Within r2SCAN+rVV10, a shorted capacitor of wurtzite Al0.67Sc0.33N (0001) between Mo(110) electrodes (8 cation planes thick, ordered alloy with zigzag chains of the rarer cation, bcc Mo strained to fit the film, abrupt single-domain model, polarized from bottom to top, with one N vacancy in the layer of cation plane 7 from the bottom, one per 83 Å², neutral cell, planes counted from the interface that the polarization points away from) (remark: not checked against measurements) is found to have an out-of-plane polar cation-anion offset in cation plane 1 of 0.53 Å, an out-of-plane polar cation-anion offset in cation plane 2 of 0.49 Å, an out-of-plane polar cation-anion offset in cation plane 3 of 0.50 Å, an out-of-plane polar cation-anion offset in cation plane 4 of 0.50 Å, an out-of-plane polar cation-anion offset in cation plane 5 of 0.50 Å and an out-of-plane polar cation-anion offset in cation plane 6 of 0.50 Å.
Within r2SCAN+rVV10, a wurtzite-type GaN(0001) capacitor with V-terminated VN(111) electrodes at zero bias (8 cation planes thick, rock-salt VN strained to fit the film, single domain, planes counted from the interface that the polarization points away from) (remark: not checked against measurements; an interface reacted) is found to have an out-of-plane polar cation-anion offset in cation plane 1 of 1.03 Å, an out-of-plane polar cation-anion offset in cation plane 2 of 0.67 Å, an out-of-plane polar cation-anion offset in cation plane 3 of 0.67 Å, an out-of-plane polar cation-anion offset in cation plane 4 of 0.67 Å, an out-of-plane polar cation-anion offset in cation plane 5 of 0.66 Å and an out-of-plane polar cation-anion offset in cation plane 6 of 0.67 Å.